First-principles data

## (100)-oriented K2TlPO4 surface in Imm2, no. 44, t_film = 8.5 Å
r2SCAN+D4 results
theoretical Eg: 2.70 eV

## Ca3YAu4 intermetallic in Im-3m, no. 229, neutral Ca vacancy (V_Ca), cell size N_atoms = 32
DFT (r2SCAN) results
average DOS within approximately ±0.4 eV of the Fermi level: 0.629 states/eV per atom

## RuRh7 intermetallic in Fm-3m, no. 225, neutral Rh vacancy (V_Rh) (next to 12 Rh), cell size N_atoms = 32
BLYP results
average DOS within approximately ±0.4 eV of the Fermi level: 1.377 states/eV per atom

## TaNb2Si2 (tantalum niobium silicide) in P4/mbm, no. 127
DFT (r2SCAN) results
compression modulus: 211 GPa

## Fe3CoNi6 intermetallic in P2_1/m, no. 11
MEAM (force field) results
remark: without LO-TO splitting
highest Γ-point phonon frequency: 290 cm^-1

## Na4TlI5 in Immm, (010) surface, 13.2 Å film
HISS+SOC results
remark: doubtful: the step to a band edge, which was taken from another method's bands, may not hold here
E_vac − E_VBM: 6.20 eV

## BaAlGaB2O7 in R3
DFT (r2SCAN) results
mean atomic volume: 15.3 A^3/atom

## Tl2ZrBr6 in R-3, Nb substituting for Zr, 1 in 4
hybrid DFT (HSE06) results
theoretical E_LUMO − E_HOMO: 1.577 eV
total spin moment ms of the cell: 1 μB
largest local spin magnetic moment μ_spin: 0.773 μB